LaCdSnH in P4/nmm by r²SCAN -> interband ε_2 at 3 eV 19, interband ε_2 at 5 eV 6.1
ZrRh in Cmcm by r²SCAN -> interband ε_2 at 0.5 eV 65, interband ε_2 at 0.75 eV 35, interband ε_2 at 1 eV 23, interband ε_2 at 1.25 eV 19, interband ε_2 at 1.5 eV 20, interband ε_2 at 2 eV 22
Ca2Mg4Zn3 in C2/m by r²SCAN -> interband ε_2 at 3 eV 5.7, interband ε_2 at 5 eV 2.8
AgZn7 in Fm-3m by r²SCAN -> interband ε_2 at 3 eV 4.7, interband ε_2 at 5 eV 2.3
Ca2MgCu3 in R-3m by r²SCAN -> interband ε_2 at 0.5 eV 125, interband ε_2 at 0.75 eV 78, interband ε_2 at 1 eV 26, interband ε_2 at 1.25 eV 18, interband ε_2 at 1.5 eV 9.7, interband ε_2 at 2 eV 4.9
Ta2NbMo3 in P4/mmm by r²SCAN -> interband ε_2 at 0.5 eV 50, interband ε_2 at 0.75 eV 33, interband ε_2 at 1 eV 28, interband ε_2 at 1.25 eV 29, interband ε_2 at 1.5 eV 21, interband ε_2 at 2 eV 17
SrNi12Si6 in R-3m by r²SCAN -> interband ε_2 at 3 eV 9.5, interband ε_2 at 5 eV 7.5
ErMgPd in P-62m by r²SCAN -> interband ε_2 at 3 eV 7.0, interband ε_2 at 5 eV 4.9
τ-Ti3Ni20B6 by r²SCAN -> interband ε_2 at 3 eV 16, interband ε_2 at 5 eV 7.9
YNiZn in Pnma by r²SCAN -> interband ε_2 at 0.5 eV 64, interband ε_2 at 0.75 eV 61, interband ε_2 at 1 eV 39, interband ε_2 at 1.25 eV 32, interband ε_2 at 1.5 eV 25, interband ε_2 at 2 eV 19
Hf4AuInN2 in P-6m2 by r²SCAN -> interband ε_2 at 0.5 eV 31, interband ε_2 at 0.75 eV 26, interband ε_2 at 1 eV 31, interband ε_2 at 1.25 eV 35, interband ε_2 at 1.5 eV 31, interband ε_2 at 2 eV 21
LaYSc6 in P-6m2 by r²SCAN -> interband ε_2 at 0.5 eV 47, interband ε_2 at 0.75 eV 36, interband ε_2 at 1 eV 38, interband ε_2 at 1.25 eV 26, interband ε_2 at 1.5 eV 20, interband ε_2 at 2 eV 21
Sc3Au2Ga3 in P-62m by r²SCAN -> interband ε_2 at 0.5 eV 76, interband ε_2 at 0.75 eV 58, interband ε_2 at 1 eV 49, interband ε_2 at 1.25 eV 38, interband ε_2 at 1.5 eV 30, interband ε_2 at 2 eV 15
ScTaGa in P4/nmm by r²SCAN -> interband ε_2 at 3 eV 12, interband ε_2 at 5 eV 7.7
La2Pt3ZnAl4 in P-4m2 by r²SCAN -> interband ε_2 at 0.5 eV 76, interband ε_2 at 0.75 eV 41, interband ε_2 at 1 eV 26, interband ε_2 at 1.25 eV 25, interband ε_2 at 1.5 eV 26, interband ε_2 at 2 eV 13
Pd2TiIn in P63/mmc by r²SCAN -> interband ε_2 at 3 eV 16, interband ε_2 at 5 eV 9.8